Simulation summary

r2SCAN gives GaSnZr (#63) a permittivity at 633 nm (ε1) of 6.7 and a permittivity at 633 nm (ε2) of 28.
r2SCAN predicts that CuGe2MnSr (#119) has a shear modulus of 49.9 GPa, a Young's modulus of 122 GPa, a Poisson ratio of 0.22, a density of 6.00 g/cm³, a hydrostatic bulk modulus of 72.2 GPa and a universal anisotropy index of 0.18.